Simulation summary

Crystal  Symmetry  System  Method  Result  observed
Al₂P₂Sr  P6₃/mmc, No. 194  -  DFT (PBEsol)  modulus of rigidity (Hill average) 44.24 GPa; VRH Young's modulus 109.0 GPa; elastic stiffness constant C11 130.6 GPa; elastic stiffness constant C12 38.80 GPa; elastic stiffness constant C13 35.70 GPa; elastic stiffness constant C33 128.4 GPa  -
Ce₂LiO₆Os  P2₁/c, No. 14  -  SevenNet-0 (machine-learned potential)  modulus of rigidity (Hill average) 38.95 GPa; VRH Young's modulus 103.5 GPa; Poisson's ratio (Hill) 0.328; longitudinal wave speed c_L in a polycrystal 4.400 km s⁻¹; transverse sound velocity v_t of the polycrystalline aggregate 2.225 km s⁻¹; Debye characteristic temperature from elastic data 323.5 K  -
CuAg3C4N4S4  P1  -  PET-OMAD-S (machine-learned potential)  modulus of rigidity (Hill average) 6.54 GPa; VRH Young's modulus 17.35 GPa; Poisson's ratio (Hill) 0.327; longitudinal wave speed c_L in a polycrystal 2.594 km s⁻¹; transverse sound velocity v_t of the polycrystalline aggregate 1.315 km s⁻¹; Debye characteristic temperature from elastic data 170.7 K  -
CuP₂Zr  P4/nmm, No. 129  -  PET-OMat-S (machine-learned potential)  modulus of rigidity (Hill average) 71.15 GPa; VRH Young's modulus 181.6 GPa; elastic stiffness constant C11 231.4 GPa; elastic stiffness constant C12 84.20 GPa; elastic stiffness constant C13 94.48 GPa; elastic stiffness constant C33 207.8 GPa  -
AlMg₂Zn  P4mm, No. 99  -  PET-OMat-S (machine-learned potential)  modulus of rigidity (Hill average) 13.13 GPa; VRH Young's modulus 35.91 GPa; relative total energy (P63/mmc phase taken as zero) -29.21 meV per atom; Poisson's ratio (Hill) 0.367; longitudinal wave speed c_L in a polycrystal 4.514 km s⁻¹; transverse sound velocity v_t of the polycrystalline aggregate 2.068 km s⁻¹  -
AgAsGa₃PSe₂  P1, No. 1  -  PET-OMAD-S (machine-learned potential)  modulus of rigidity (Hill average) 27.89 GPa; VRH Young's modulus 72.91 GPa; highest Gamma-point phonon wavenumber of the calculated cell 361.5 cm-1; ΔE relative to the Pmm2 configuration -1.280 meV per atom; Poisson's ratio (Hill) 0.307; longitudinal wave speed c_L in a polycrystal 4.354 km s⁻¹  -
CO₂  P4₂/mnm, No. 136  under 1.5 GPa  PET-MAD-S 1.6+D3(BJ) (machine-learned potential)  modulus of rigidity (Hill average) 7.19 GPa; VRH Young's modulus 19.12 GPa; elastic stiffness constant C11 21.48 GPa; elastic stiffness constant C12 18.15 GPa; elastic stiffness constant C13 15.72 GPa; elastic stiffness constant C33 26.86 GPa  CO2 (solid, Pa-3) at ambient pressure: Young's modulus 13.12 GPa (80 K)
ordered Ti₁.₅Zr₀.₅BiP  P3m1, No. 156  -  PET-OMat-S (machine-learned potential)  modulus of rigidity (Hill average) 54.26 GPa; VRH Young's modulus 138.2 GPa; elastic stiffness constant C11 151.1 GPa; elastic stiffness constant C12 66.78 GPa; elastic stiffness constant C13 79.27 GPa; elastic stiffness constant C33 165.9 GPa  -